RbLi3O2 [P-3m1] by DFT-LDA -> directionally averaged hole effective mass (harmonic mean) 5.854 m_e
ordered ZnGa0.5In1.5O4 [R-3m, No. 166], -2.4% biaxial strain in the (0001) plane by GGA-PBEsol -> energy relative to the unstrained structure 13.68 meV per atom, direction-averaged in-plane stress σ_ip (positive for tension) -7.382 GPa
CaAgVF6 [P-31c, No. 163] by r²SCAN -> magnetization M 0.22 μB/atom
Ge2TiSnO6 [P4mm] by GGA-PBEsol -> directionally averaged hole effective mass (harmonic mean) 0.743 m_e